Calculated properties

[LAK + Boltzmann transport with a constant relaxation time] IrLuGe [Pnma], r2SCAN cell and atomic positions, with c > a > b (remark: the same calculation in r2SCAN missed its lab check on Hall coefficients for a constant mean free path; the mean Hall coefficient's sign depends on the scattering that is assumed): ordinary R_H (B ∥ a, B → 0, 295 K) = 11.1 ×10⁻¹⁰ m³/C, weak-field ordinary Hall coefficient at 295 K with the magnetic field along the b axis = 5.34 ×10⁻¹⁰ m³/C, low-field ordinary Hall coefficient R_H at 295 K for B ∥ c = -4.25 ×10⁻¹⁰ m³/C, ordinary R_H at 295 K (low-field limit, directional average, negative if electron-like) = 4.07 ×10⁻¹⁰ m³/C